1. GaN, defect pair of a F substitutional on N and a Sc substitutional on Ga, net spin 1 μB at charge +1 and 0 μB at charge 0: r2SCAN meta-GGA (remark: one charge is never the lowest (negative U); it has rearranged away from the named sites; this method missed its lab check) ε(+/0) − E_v 1.86 eV, E_c − ε(+/0) 0.51 eV